First-principles data

amorphous Ga2O3, O vacancy holding one H (charge 0; as H on metal; the missing O was bonded to 3 Ga; nearest metals Ga at 1.6 Å, Ga at 1.8 Å, Ga at 2.0 Å, Ga at 3.2 Å and Ga at 3.4 Å) | LAK on r2SCAN geometries (remark: not checked against measurements; a learned potential made the glass; this form is never the stable one in HSE06) | RMS field spread σ_B of the whole In, Ga and H EPR hyperfine pattern about its center of gravity: 80.5 mT | overall ESR hyperfine broadening from In, Ga and H nuclei (standard deviation σ, single dominant nucleus excluded): 62.9 mT | participation ratio (PR) of the spin density as a fraction of a roughly 180-atom cell: 0.048
dissociation of adsorbed Al(CH3)2F into adsorbed Al(CH3)2 and F on Rh(211) | harmonic transition-state theory on optB88-vdW//rev-vdW-DF2 (remark: the same calculation in rev-vdW-DF2 missed its lab check on barriers; the barrier may be far too high, as the path may not begin at the reactant's lowest pose) | log10 of the forward rate constant in s⁻¹ at 200 °C: -0.3 | log10 of the forward rate constant in s⁻¹ at 300 °C: 2.0 | log10 of the forward rate constant in s⁻¹ at 400 °C: 3.7 | log10 of the reverse rate coefficient in s⁻¹ per surface site at 300 °C, for unit coverages of the reacting species: 9.8 | log10 γ at 300 °C, γ = reaction probability per gas-surface collision: 0.0
Al (aluminum) [No. 225], defect pair of copper and off-center fluorine, each replacing one aluminum atom,, cell with 108 lattice sites, actual separation 3.28 Å, nominal site separation 3.99 Å, 2 bridging host atoms, F 3-fold coordinated to Al | r²SCAN (remark: this method missed its lab check on indium's pairs in Cu and Ag; may include binding to the vacancy beside F; may not be converged with the k-mesh) | binding energy E_b (positive values indicate an attractive interaction): 0.025 eV
the reaction CH3NCH2* → CH2NCH2* + H* on Ni-terminated δ-Ni2Si(100) (axes b < a < c) | rev-vdW-DF2 (remark: not checked against measurements) | ΔE of reaction with adsorbates at infinite separation: 0.32 eV